DFT results

At the r²SCAN+rVV10 level, AlGe2As [Pmm2] shows a shear modulus μ of 48 GPa and an elastic modulus (E) of 119 GPa.
According to r²SCAN+rVV10, InGa3Sb2As2 [C2] has a shear modulus μ of 36 GPa and an elastic modulus (E) of 89 GPa.
At the r²SCAN+rVV10 level, NaSr5Ni8Zn2Si2 [P-3m1] shows a shear modulus μ of 21 GPa and an elastic modulus (E) of 54 GPa.
According to r2SCAN meta-GGA, W3Al5B [Cmcm] has a shear modulus μ of 100 GPa and an elastic modulus (E) of 254 GPa.
At the r2SCAN meta-GGA level, Hf7B10N2 [P-6m2] shows a shear modulus μ of 224 GPa and an elastic modulus (E) of 522 GPa.
At the r2SCAN meta-GGA level, Ru2TaIn [Fm-3m] shows a shear modulus μ of 124 GPa and an elastic modulus (E) of 318 GPa.
According to r2SCAN meta-GGA, ZrCu2Si2 [I4/mmm] has a shear modulus μ of 77 GPa and an elastic modulus (E) of 199 GPa.
According to r2SCAN meta-GGA, Be4SeS3 [Pmn21] has a shear modulus μ of 65 GPa and an elastic modulus (E) of 159 GPa.
According to r2SCAN meta-GGA, manganese disilicide [Fddd] has a shear modulus μ of 123 GPa and an elastic modulus (E) of 298 GPa.
At the r²SCAN+rVV10 level, Ba2BiInSe5 [Pnma] shows a shear modulus μ of 16 GPa and an elastic modulus (E) of 42 GPa.
According to r2SCAN meta-GGA, BaRh2P4 [I4/mmm] has a shear modulus μ of 58 GPa and an elastic modulus (E) of 149 GPa.
According to r²SCAN+U, Ba3PdV4(PO4)8 [P1] has a shear modulus μ of 38 GPa and an elastic modulus (E) of 93 GPa.